* individual Ge atom on the (100) surface of Rh: PBEsol (remark: the same calculation in r2SCAN+rVV10 missed its lab check on barriers) ΔE_hop, easy direction 1.000 eV, adatom–substrate atom exchange barrier 1.402 eV
* a single Zr adatom on Pt(100): PBEsol (remark: the same calculation in r2SCAN+rVV10 missed its lab check on barriers) ΔE_hop, easy direction 1.423 eV, adatom–substrate atom exchange barrier 0.697 eV
* Co adatom on pseudomorphic 2 ML Ni/Cu(100): PBEsol (remark: not checked against measurements; the added element's arrangement is assumed) ΔE_hop, easy direction 0.868 eV, adatom–substrate atom exchange barrier 0.685 eV
* individual Na atom on the (111) surface of Al: RPBE (remark: the same calculation in r2SCAN+rVV10 missed its lab check on barriers) ΔE_hop, easy direction 0.011 eV